r2SCAN+rVV10 gives the reaction Ru(tmm)(CO)3 → Ru(tmm)(CO)2* + CO (Ru(tmm)(CO)3 = tricarbonyl(trimethylenemethane)ruthenium) at a full inhibitor layer of butanoic acid (bound by nPrCOOH + OH* → C4H7O2* + H2O; 3.4 per nm²), less one molecule per cell, on amorphous SiO2 with 4.1 OH per nm² (1.45 nm² cell) (remark: an unconfirmed saddle; one patch of a glass that a learned potential made; the slab has a lower form) a Bader atomic charge of the O atom taking part in the reaction, at the transition state of -1.47 e, a Bader atomic charge of the Ru atom taking part in the reaction, at the transition state of 0.87 e and a Bader atomic charge of the C atom taking part in the reaction, at the transition state of 1.16 e.